At the rVV10 level, monoclinic Hg3Sb2AsP3 (Cm) shows a Sb–neighbour distance averaged over the 3 closest atoms of 2.619 angstrom.